Simulation summary

Crystal; Case; Method; Remark; Bader atomic charge q(Ge) in the electronic ground state [e]; Bader atomic charge q(Ge) in the core-hole final state, hole charge counted [e]; CLS_max − CLS_min for Ge 3d5/2 over like atoms (initial state) [eV]
bare Ge(100), with buckled dimers (p(2×2)); "surface Ge atom (bonded to 3 Ge, and to N of the adsorbate; 0.6 Å below the adsorbate-free surface's top heavy atom; one of 3 alike) beside the adsorbed product of the step Hf(NEtMe)4 → Hf(NEtMe)3* + NEtMe*, coverage 0.78 per nm²"; r2SCAN on r2SCAN+rVV10 geometries; the product may have lower forms; 0.24; 0.04; 0.38